DFT-r2SCAN run on Ga2SeTe2 in Imm2, +2% (001) biaxial strain finished: volume per atom = 30.9 Å³/atom
DFT-PBEsol run on AgAu2In2Sn in P-4m2, under biaxial strain of -2.25% in the (001) plane, other dimensions fixed (remark: without LO-TO splitting) finished: maximum zone-center phonon frequency (no LO-TO splitting) = 170 1/cm
DFT-HSE06 run on chalcopyrite BCuSe2 in I-42d, under biaxial strain of -4.5% in the (100) plane, other dimensions fixed (remark: without LO-TO splitting) finished: maximum zone-center phonon frequency (no LO-TO splitting) = 679 1/cm
WC run on FeLa2NiO6 in R-3 finished: electronic density of states near the Fermi level (within about 0.2 eV) = 0.456 states/eV per atom, spin polarization near the Fermi level = -95.69 %, maximum site-projected spin moment = 2.037 Bohr magnetons
vdW-DF3-opt2 run on Al3W in Pm-3m (remark: without LO-TO splitting) finished: maximum zone-center phonon frequency (no LO-TO splitting) = 345 1/cm
rigid-ion Morse (force field) run on Mg2TiO4 in P-3m1, +3% shear strain between [1-100] and [0001] finished: total energy per atom referenced to zero strain = 1.554 meV per atom, stress in shear = 1.422 GPa
DFT-HSE06 run on PbZn3TeSSe2 in Cm finished: calculated direct gap E_g,dir = 2.503 eV
DFT-PBEsol run on P3Sb in R3 (remark: doubtful) finished: average ε_∞ = 30.79, polarization-averaged long-wavelength refractive index = 5.548
DFT-HSE06 run on CGe3PbSi3 in Amm2, +0.75% (010) biaxial strain finished: volume per atom = 19.2 Å³/atom
PET-OMat-S+D3(BJ) (machine-learned potential) run on AlGaN4Sc2 in C2/m finished: volume per atom = 10.0 Å³/atom
SevenNet-0 (machine-learned potential) run on AsBaGaRh2 in I4mm, -0.5% (100) biaxial strain (remark: without LO-TO splitting) finished: maximum zone-center phonon frequency (no LO-TO splitting) = 225 1/cm
DFT-r2SCAN run on C2Ga2Hf3Zr in P3m1 finished: phonon contribution to the basal-plane electrical resistivity at 300 K = 15.29 micro-ohm cm, ρ_c (phonon-limited, 300 K) = 91.62 micro-ohm cm, EPC constant λ = 0.301, mean free path of electrons at 300 K = 9.134 nm
DFT-r2SCAN run on BCRb in P63/mmc finished: volume per atom = 12.9 Å³/atom
r²SCAN+rVV10 run on HfWN in P31m finished: volume per atom = 13.4 Å³/atom
DFT-PBEsol run on InAl2NAs2 in Immm finished: lowest zone-center optical phonon frequency (negative if imaginary) = 69.08 1/cm
DFT-r2SCAN run on BaCl4F4Sr3 in I4mm finished: volume per atom = 22.8 Å³/atom